r²SCAN+rVV10 run on Mo(CO)6 adsorbed on Si(111), with one Cl on each top Si atom, coverage 0.87 per nm², intact finished: shortest nonbonded distance from adsorbate O to surface Cl = 3.32 Å